First-principles data

Q: What does rev-vdW-DF2 give for N on Se's site in free-standing monolayer GeSe (puckered) (remark: a carrier spreads over the cell; such values missed their lab check)?
A: The acceptor ionization energy (0/1-) is 0.32 eV, the (0/1-) defect level below the bottom of the conduction band is 0.87 eV and the (0/-1) charge transition level relative to the vacuum level is -4.39 eV.

Task: estimate the HSE06 hybrid DFT result for Ga on P's site in zinc-blende InP in F-43m (net spin 0 μB at charge +4 and 1 μB at charge +3, in a metastable form at charge +3) (remark: it has rearranged away from the named sites; one charge is never the lowest (negative U)).
Answer: (4+/3+) defect level above the top of the valence band 0.36 eV and (4+/3+) defect level below the bottom of the conduction band 0.99 eV

In experiments on Si (Fd-3m), the defect level above the valence band is 0.95 eV (for Cr, donor (0/+), interstitial) and the defect level below the conduction band is 0.22 eV (for Cr, donor, 0/+, interstitial).
Task: estimate the HSE06 hybrid DFT result for Cr at an interstitial site (Cr$_\text{i}$) in Si (remark: a lower state may be missing; a less sure level; may be too deep; less sure for a partly filled d or f shell; this method missed its lab check).
Answer: (1+/0) defect level above the top of the valence band 1.03 eV and donor ionization energy (1+/0) 0.11 eV

Q: What does HSE06 hybrid DFT give for Ir at an interstitial site (Ir$_\text{i}$) in GaAs (spin state with total moment 1 μB for defect charge 0 and 0 μB for defect charge -1)?
A: The acceptor ionization energy (0/1-) is 1.05 eV and the (0/1-) defect level below the bottom of the conduction band is 0.30 eV.